First-principles data

NbCuSn (P63/mmc)
functional: r²SCAN
average volume per atom: 16.9 Å3/atom